Simulation summary

Crystal  Symmetry  Case  Functional  Remark  Net magnetic moment [μB/atom]  observed
orthorhombic Ni5Ge  Cmmm  -  PBEsol+SOC  -  0.10  -
tetragonal Ce2Pd2In  P4/mbm  (100)-oriented surface, film thickness 3.8 Å  PBEsol  doubtful  0.50  -
hexagonal Co3Ni2Ag  P-6m2  (11-20)-oriented surface, film thickness 5.1 Å  HSE06  doubtful: the cells may be in different spin or electronic states, so their differences needn't come from the stated change  1.33  -
RuCo2Ni3Al6  Pmm2  -  SCAN  -  0.11  -
FeCoPt  P-6m2  (11-20) surface, 4.1 Å film  PBEsol  -  1.74  -
YFeGe  I4/mmm  (100) surface, 4.0 Å film  r²SCAN  -  0.77  -
monoclinic LiCrBr4  P2/m  freestanding sheet, 2 ML  r²SCAN  -  0.50  -
GdNbO4  I41/a  -  r²SCAN+SOC  -  1.16  -
MgZn2-type Mg2Eu  -  (10-10)-oriented surface, film thickness 10.8 Å  HSE06  -  2.52  -
orthorhombic YMn2PN  Cmcm  (100)-oriented surface, film thickness 7.1 Å  r²SCAN  -  1.27  -
ScMnRuSi2  I-4m2  (100) surface, 3.9 Å film  PBEsol  -  0.69  -
Y2FeC2  C2/m  (001) surface, 11.3 Å film  r²SCAN+rVV10  -  0.16  -
tetragonal Co4Ni6CuRu  I4/mmm  -  PBEsol  -  0.96  -
hexagonal CmCl3  P63/m  (0001)-oriented surface, film thickness 8.2 Å  r²SCAN  -  1.75  -
L21 TaCo2Ga  -  (110)-oriented surface, film thickness 8.3 Å  MS-B86bl  doubtful  0.30  -
hexagonal ScFe6Ge6  P6/mmm  (10-11)-oriented surface, film thickness 7.5 Å  r²SCAN  not the ground state  1.18  -
cubic TiVFeCo  F-43m  -  PBEsol+SOC  -  0.43  -
orthorhombic MgMnZn6  Amm2  -  AM05  -  0.33  -
HfZr3VN5  I4mm  (110) surface, 6.7 Å film  r²SCAN  not the ground state  0.16  -
tetragonal MnCo3Al4  P4/mmm  -  PBEsol+SOC  -  0.22  -
Ta2Fe3Co  P63/mmc  -  HSE03  -  1.71  -
rhombohedral CoPd  R-3m  -  HSE12s  doubtful: the cells may be in different spin or electronic states, so their differences needn't come from the stated change  1.30  CoPd (Fm-3m): saturation moment per atom 1.16 μB (extrapolated to 0 K and infinite field, magnetic induction)
MnNi2Al3  -  (110) surface slab, around 8 Å in thickness  LDA  -  0.42  -
trigonal FeCo3Pd2  P-3m1  -  r²SCAN  -  1.54  -